phonons alone in r2SCAN, at 300 K predicts that HfScAsTe2 (space group R3m) has an electron mean free path λ at room temperature (r2SCAN) of 7.1 nm.

phonons alone in r2SCAN, at 300 K predicts that RhCoCa2H6 (space group Fm-3m) has an electron mean free path λ at room temperature (r2SCAN) of 37.5 nm.

phonons alone in r2SCAN, at 300 K gives B2 AlRh (space group Pm-3m) an electron mean free path λ at room temperature (r2SCAN) of 58.9 nm.

phonons alone in r2SCAN, at 300 K gives Al3Rh4Mg (space group Im-3m) an electron mean free path λ at room temperature (r2SCAN) of 74.2 nm.

phonons alone in r2SCAN, at 300 K gives Al2Li3 (space group R-3m) an electron mean free path λ at room temperature (r2SCAN) of 16.6 nm.

phonons alone in r2SCAN, at 300 K gives half-Heusler CuMgSb an electron mean free path λ at room temperature (r2SCAN) of 27.4 nm.

phonons alone in r2SCAN, at 300 K gives SnAuSrLiP (space group P4/nmm) an electron mean free path λ at room temperature (r2SCAN) of 11.0 nm.

phonons alone in r2SCAN, at 300 K gives Al5ZnTi2 (space group I4/mmm) an electron mean free path λ at room temperature (r2SCAN) of 13.7 nm.

phonons alone in r2SCAN, at 300 K gives TlTi2C MAX phase an electron mean free path λ at room temperature (r2SCAN) of 18.7 nm.

phonons alone in r2SCAN, at 300 K predicts that ZrP (space group R3m) has an electron mean free path λ at room temperature (r2SCAN) of 13.0 nm.

phonons alone in r2SCAN, at 300 K predicts that PdMgY (space group P-62m) has an electron mean free path λ at room temperature (r2SCAN) of 4.2 nm.

phonons alone in r2SCAN, at 300 K gives ZnV2C MAX phase an electron mean free path λ at room temperature (r2SCAN) of 5.7 nm.

phonons alone in r2SCAN, at 300 K predicts that Mg5In (space group R32) has an electron mean free path λ at room temperature (r2SCAN) of 15.9 nm.

phonons alone in r2SCAN, at 300 K predicts that Be5Hf (space group P6/mmm) has an electron mean free path λ at room temperature (r2SCAN) of 9.9 nm.

phonons alone in r2SCAN, at 300 K predicts that Ga3PdIr2Ti3 (space group P-62m) has an electron mean free path λ at room temperature (r2SCAN) of 3.7 nm.

phonons alone in r2SCAN, at 300 K predicts that Tl2Pd3Se2 (space group R-3m) has an electron mean free path λ at room temperature (r2SCAN) of 3.1 nm.

phonons alone in r2SCAN, at 300 K gives SnCuY (space group P6_3mc) an electron mean free path λ at room temperature (r2SCAN) of 33.5 nm.

phonons alone in r2SCAN, at 300 K predicts that VCaB4 (space group P6/mmm) has an electron mean free path λ at room temperature (r2SCAN) of 6.3 nm.

phonons alone in r2SCAN, at 300 K gives LaBeSiH (space group P4/nmm) an electron mean free path λ at room temperature (r2SCAN) of 7.3 nm.

phonons alone in r2SCAN, at 300 K gives MgLa2Si2Te2 (space group R-3m) an electron mean free path λ at room temperature (r2SCAN) of 7.3 nm.

phonons alone in r2SCAN, at 300 K predicts that Lu2Ru (space group I4/mmm) has an electron mean free path λ at room temperature (r2SCAN) of 17.8 nm.

phonons alone in r2SCAN, at 300 K gives SnLi2Ge (space group I4/mmm) an electron mean free path λ at room temperature (r2SCAN) of 9.4 nm.

phonons alone in r2SCAN, at 300 K gives TiAsTe (space group Immm) an electron mean free path λ at room temperature (r2SCAN) of 21.9 nm.

phonons alone in r2SCAN, at 300 K predicts that AlLa3Br3 (space group Pm-3m) has an electron mean free path λ at room temperature (r2SCAN) of 15.9 nm.

phonons alone in r2SCAN, at 300 K gives Cd3Mg3Sc2 (space group P-4m2) an electron mean free path λ at room temperature (r2SCAN) of 13.6 nm.

phonons alone in r2SCAN, at 300 K predicts that L12 TiPt3 (space group Pm-3m) has an electron mean free path λ at room temperature (r2SCAN) of 45.9 nm.

phonons alone in r2SCAN, at 300 K gives AlPd2Ca2 (space group Immm) an electron mean free path λ at room temperature (r2SCAN) of 14.3 nm.

phonons alone in r2SCAN, at 300 K predicts that NiAs-type IrSn (space group P63/mmc) has an electron mean free path λ at room temperature (r2SCAN) of 12.2 nm.

phonons alone in r2SCAN, at 300 K predicts that Sc2NCl2 (space group P-3m1) has an electron mean free path λ at room temperature (r2SCAN) of 5.9 nm.

phonons alone in r2SCAN, at 300 K predicts that Zr2Ge2SbTe (space group P4mm) has an electron mean free path λ at room temperature (r2SCAN) of 9.0 nm.

phonons alone in r2SCAN, at 300 K gives Cd2Pt2Ba (space group I4/mmm) an electron mean free path λ at room temperature (r2SCAN) of 11.2 nm.

phonons alone in r2SCAN, at 300 K gives CaIn3 (space group Pm-3m) an electron mean free path λ at room temperature (r2SCAN) of 9.5 nm.